## Mo(PhEt)2 adsorbed on Mo(110) precovered with 9.1 H per nm², 1.75 nm² cell, PhEt: ethylbenzene
rev-vdW-DF2 results
d(C_ads–Mo_surf), shortest: 2.26 Å
longest C–C bond in the adsorbed species: 1.53 Å
longest molybdenum-carbon bond length in the adsorbate: 2.45 Å